Computed values

Compound; Space group; System; lab value; Functional; Remark; Enthalpy of formation [eV/atom]
TaWReS6; Cm, No. 8; freestanding sheet, 1 layer; -; r2SCAN+D3(BJ); -; -0.97
HfTi3C2N2; R3m, No. 160; -; -; DFT-r2SCAN; -; -1.49
honeycomb Li2IrO3; -; -; -; DFT-PBEsol; -; -1.46
SnS; I4/m, No. 87; -; SnS (Pnma): formation enthalpy -24 kcal/mol, or -0.52 eV/atom (298 K); MS-PBEl; doubtful: it includes the strain energy of another functional's geometry; -0.30